First-principles data

Nb diffusing along the (11-21)[1-100] STGB of hcp Ru | PBEsol (remark: the same calculation in r2SCAN missed its lab check) | relative energy of substitutional Nb, referenced to the most stable Nb state there: 0.00 eV | E(Nb_Ru + V_Ru pair) − E(most stable Nb state there): 1.79 eV